Computed values

FeB-type MnB (Pnma), -2% biaxial strain in the (100) plane; HSE06; electronic DOS in a window of about ±0.2 eV centered on the Fermi energy 0.261 states/eV per atom; spin polarization around the Fermi energy -13.72 %; maximum atom-resolved spin moment 3.241 μ_B
Au2Cu3In intermetallic (P-6m2); LDA; volume 15 Å3/atom